{"formula": "GaBiS2", "sg": "P2/c", "xc": "HSEsol", "volume [Å³/atom]": 21.9}
{"formula": "Hf2Nb2CN3", "sg": "Pmmm", "xc": "r2SCAN", "volume [Å³/atom]": 11.4}
{"formula": "LiInSSe", "sg": "I212121", "case": "-1.5% strain applied along the [100] axis", "xc": "r2SCAN", "volume [Å³/atom]": 24.4}
{"formula": "Li4Mg2ZnCdAs4", "sg": "I-42m", "xc": "MACE-MPA-0 (machine-learned potential)", "volume [Å³/atom]": 19.8}
{"formula": "Nb2CuGe", "sg": "P4/mmm", "xc": "LDA", "volume [Å³/atom]": 14.9}
{"formula": "Li2RaGeSe4", "sg": "I-42m", "case": "(001) biaxial strain, ε = +0.8%", "xc": "r2SCAN+D3(BJ)-ATM", "volume [Å³/atom]": 26.7}
{"formula": "Li2H4O2BrI", "sg": "Pmm2", "case": "+0.5% strain applied along the [001] axis", "xc": "SevenNet-0+D3(BJ) (machine-learned potential)", "volume [Å³/atom]": 13.5}
{"formula": "V2Pt3Zn", "sg": "P4/mmm", "case": "-1.5% uniaxial strain along [001]", "xc": "r2SCAN", "volume [Å³/atom]": 14.0}
{"formula": "ScHf3Zr2", "sg": "P-62m", "xc": "r2SCAN+SOC", "volume [Å³/atom]": 22.9}
{"formula": "Hf5ZrO6", "sg": "P-6", "xc": "SevenNet-0 (machine-learned potential)", "volume [Å³/atom]": 12.6}
{"formula": "Cd2Pb2STe3", "sg": "P3m1", "xc": "r2SCAN+SOC", "volume [Å³/atom]": 37.9}
{"formula": "Mg2Cd2Sn2Se5S", "sg": "Cm", "xc": "PBEsol", "volume [Å³/atom]": 22.6}
{"formula": "TlSiO3", "sg": "P-31m", "xc": "PBEsol", "volume [Å³/atom]": 14.6}
{"formula": "Fr2S3", "sg": "Cmc21", "xc": "r2SCAN", "volume [Å³/atom]": 37.1}
{"formula": "La2Ag2O5", "sg": "C2/m", "case": "-1.5% biaxial strain in the (100) plane", "xc": "SevenNet-l3i5 (machine-learned potential)", "volume [Å³/atom]": 15.4}
{"formula": "ZrSnO4", "sg": "I-4m2", "xc": "LDA", "volume [Å³/atom]": 13.8}